DFT results

[PBE0@PBE] (001)-oriented orthorhombic BaCl2 surface (No. 62), 9.4 Å thick film: theoretical minimum direct energy gap = 7.263 eV
[DFT (LDA)] (100)-oriented orthorhombic GaIn2N3 surface (No. 36), 15.6 Å thick film: theoretical minimum direct energy gap = 0.519 eV